Computed values

1. amorphous SiO₂ surface bearing 4.1 OH per square nanometer, etch step (*O)2SiCl2 + HCl(g) + H2O(g) → (*O)SiCl3 + *OH + H2O(g) (HCl breaking the Si-O back bond, with H2O as the proton's relay; once the site has reacted with 1 HCl), 1.45 nm² slab cell, reaction at the Si with starting bonds of 1.60 and 1.61 Å to O and 2.02 and 2.04 Å to Cl, of which the 1.61 Å one is cleaved: rev-vdW-DF2//r²SCAN+rVV10 (remark: r2SCAN+rVV10 missed its lab check on barriers; a proton is already shared or passed in the adsorbed state; one patch of a glass that a learned potential made; one site of one small amorphous model; the surface is metastable, as it has a lower form) activation barrier (from the adsorbed state) 0.91 eV, overall barrier (largest rise from any state to a later one, desorption included) 1.04 eV
2. Ge(110), with one F on each top Ge atom, etch step (*Ge)GeF3 + F(g) → *Ge• + GeF4(g) (F• breaking the last Ge-Ge back bond; once the site has reacted with 2 F2), 1.36 nm² cell: r²SCAN+rVV10 (remark: this method missed its lab check on barriers; no saddle was found; semilocal DFT tends to lower or remove radicals' barriers) activation barrier (from the start of the path) 0.00 eV